Calculated properties

surface reaction BHCl₂_ads → BHCl_ads + Cl_ads on single-crystal Ru(0001) by RPBE//rev-vdW-DF2 → activation barrier from the adsorbed reactant 0.10 eV, energy of the transition state relative to the gas-phase reactant -0.94 eV